At the HSE06 ΔSCF level, an O atom (bonded to 2 Si at 1.63 to 1.65 Å with an angle of 140°; 3.2 Å from the defect's centre; 2.3 Å into the amorphous SiO2 from the interface at the Ga face (0001) of GaN) at an O vacancy (charge 0; 4.4 Å into the amorphous SiO2 from the interface at the Ga face (0001) of GaN) in a stack of GaN with SiO₂ films on its polar faces (remark: atoms' shifts narrowly missed their lab check; one small model of the interface) shows a defect-induced shift in the O 1s binding energy of the same atom of 0.01 eV.
According to r2SCAN ΔSCF, an O atom (of a hydroxyl; neighbours Zn at 2.01 Å (which has 4 O), Zn at 2.26 Å (5 O), In at 2.32 Å (6 O); H at 0.970 Å; 0.97 Å from the defect) at interstitial H (charge -1; as a hydroxyl; nearest metals Zn at 2.3 Å, Zn at 2.5 Å, Zn at 2.7 Å, In at 2.7 Å and In at 2.8 Å) in amorphous multicomponent oxide with In, Ga and Zn cations in a mole ratio of 4:2:3 (remark: a learned potential made the glass; it may ionize in a larger cell; metals trap two of the electrons, and in HSE06 such forms are almost never as stable as charge +1; without the cell's charged background, about 0.2 eV higher per unit of positive charge) has an O 1s binding energy relative to the average for oxygen in the defect-free film of 1.62 eV.
At the r2SCAN ΔSCF level, an O atom (neighbours Ga at 1.81 Å (which has 4 O), Zn at 1.91 Å (4 O), In at 2.13 Å (5 O); 2.66 Å from the defect) at interstitial H (charge -1; as H on metal; nearest metals In at 1.8 Å, Zn at 2.7 Å, Zn at 2.7 Å, Ga at 2.9 Å and Ga at 3.3 Å) in reduced-density amorphous InGaZnO₄ (ρ = 5.24 g cm⁻³) (remark: not checked against measurements; a learned potential made the glass; usually not the lowest form at this charge; without the cell's charged background, about 0.2 eV higher per unit of positive charge) shows an O 1s binding energy relative to the average for oxygen in the defect-free film of -0.38 eV.
At the r2SCAN ΔSCF on HSE06 geometries level, an O atom (bonded to 2 Al at 1.87 to 1.93 Å, 1 Zr at 2.20 Å and 1 Hf at 2.22 Å; 0.4 Å into the orthorhombic Hf0.5Zr0.5O2 from the interface) in a stack of orthorhombic Hf0.5Zr0.5O2(100) on amorphous Al2O3 (remark: atoms' shifts narrowly missed their lab check; one small model of the interface; the alloy is an ordered stand-in) shows an O 1s binding energy shift with respect to the average peak position within the orthorhombic Hf₀.₅Zr₀.₅O₂ of 0.52 eV.
According to HSE06 ΔSCF on r2SCAN geometries, V_Ga–Hᵢ in monoclinic Ga₂O₃ (charge -2, on the Ga site with 4 O at 1.84 to 1.87 Å, the Ga site with 4 O at 1.84 to 1.87 Å and the Ga site with 4 O at 1.84 to 1.87 Å, atom: O with 1 H at 0.97 Å and 2 Ga at 1.94 Å, 1.0 Å from the defect) (remark: such values missed their lab check) has a ΔEB(O 1s) relative to the same site in the perfect lattice of 0.64 eV and an O 1s BE shift referenced to the mean over O sites in the pristine host of 0.41 eV.
At the PBEsol ΔSCF on r2SCAN+rVV10 geometries level, an O atom (in C9H23HfN2O; bonded to C and Hf; accepting an H bond from O) of the adsorbed product of the step O-Hf(NEtMe)3* + iPrOH → O-Hf(NEtMe)2(OiPr)* + HNEtMe (earlier: Hf(NEtMe)4 binds at O-H and loses NEtMe as HNEtMe) on α-cristobalite SiO₂(101) slab with single (Q3) silanols at a coverage of 4.9 nm⁻² (coverage 0.61 per nm²) (remark: not checked against measurements; the product may have lower forms) shows a core-level O 1s binding-energy shift (relative to O bonded to H and C in gaseous iPrOH) of -1.94 eV.
At the PBEsol ΔSCF on HSE06 geometries level, an O atom (bonded to 2 Ge at 1.91 Å and 1 Al at 1.91 Å; 0.5 Å into the amorphous Al2O3 from the interface) in a stack of Al2O3 on Ge(001) (remark: atoms' shifts narrowly missed their lab check; one small model of the interface) shows an O 1s core-level shift with respect to the mean binding energy in the a-Al₂O₃ interior of 0.49 eV, an initial-state contribution to the O 1s core-level shift relative to the mean line inside the amorphous Al₂O₃ of 1.94 eV and a core-hole screening contribution to the O 1s shift with respect to the average line in the interior of the amorphous Al₂O₃ of -1.45 eV.
At the HSE06 ΔSCF on r2SCAN+rVV10 geometries level, an O atom (in C9H17HfN2O3; bonded to 2 O) of the adsorbed product of the step O-Hf(C5H5)(NMe2)2* + O3 → O-Hf(C5H5)(NMe2)(NMeCH2-OOOH)* (earlier: HfCp(NMe2)3 binds at O-H and loses NMe2 as HNMe2) on hydroxylated monoclinic HfO2(-111), with 2.3 terminal OH and 2.3 bridging OH per nm² (coverage 0.76 per nm²) (remark: not checked against measurements; the product may have lower forms; less sure, as electrons probably drifted into a level that the hole pulls down) shows a core-level O 1s binding-energy shift (relative to O bonded to 2 O in gaseous O3) of -7.33 eV.
At the HSE06 ΔSCF level, an O atom (bonded to 2 Si at 1.64 Å with an angle of 157°; 1.6 Å from the defect's centre; 0.2 Å into the Si from the interface) at a Si dangling bond (backed by two Si and one O) (charge 0; spin moment 1 μB; 0.6 Å into the Si from the interface) in a stack of HfO₂ layer on the (001) surface of silicon (remark: atoms' shifts narrowly missed their lab check; one small model of the interface; the mean of any spin-split line; includes this model's interface dipole) shows an oxygen 1s binding energy minus its average over the interior of the amorphous HfO₂ lacking the defect of 0.56 eV.
According to LAK ΔSCF on r2SCAN geometries, an O atom (neighbours Ga at 1.86 Å (which has 4 O), Zn at 2.01 Å (4 O), In at 2.14 Å (5 O), In at 2.28 Å (5 O); 2.78 Å from the defect) at an O vacancy holding one H (charge +1; as H on metal; the missing O was bonded to 3 In and 1 Ga; nearest metals In at 2.2 Å, In at 2.2 Å, In at 2.3 Å, Ga at 2.4 Å and In at 3.1 Å) in amorphous multicomponent oxide with In, Ga and Zn cations in a mole ratio of 4:1:1 (remark: not checked against measurements; a learned potential made the glass; without the cell's charged background, about 0.2 eV higher per unit of positive charge) has an O 1s binding energy relative to the average for oxygen in the defect-free film of 0.39 eV.
At the PBEsol ΔSCF on r2SCAN geometries level, Mg on Hf's site next to N on O's site in HfZrO4 in Pc (polar orthorhombic phase, Hf and Zr in alternate (001) planes, charge -1, on the O site with 2 Hf at 2.04 to 2.14 Å and 1 Zr at 2.17 Å, atom: O with 1 N at 1.52 Å, 1 Mg at 1.97 Å and 1 Zr at 2.12 Å, 1.5 Å from the defect) (remark: such values missed their lab check) shows a ΔEB(O 1s) relative to the same site in the perfect lattice of 1.12 eV and an O 1s BE shift referenced to the mean over O sites in the pristine host of 0.89 eV.
According to PBEsol ΔSCF on HSE06 geometries, an O atom (bonded to 2 Si at 1.61 to 1.63 Å with an angle of 126°; 3.3 Å from the defect's centre; 5.4 Å into the amorphous Si4O5N2 from the interface) at a Si dangling bond (backed by two N and one O) with added F (charge 0; 2.4 Å into the amorphous Si4O5N2 from the interface) in a stack of Si₄O₅N₂ layer on the (001) surface of silicon (remark: atoms' shifts narrowly missed their lab check; one small model of the interface) has a defect-induced shift in the O 1s binding energy of the same atom of -0.10 eV, an initial-state component of the O 1s CLS vs. the same atom in the defect-free cell of -0.15 eV and an O 1s chemical shift due to final-state effects, relative to the same atom in the defect-free system of 0.05 eV.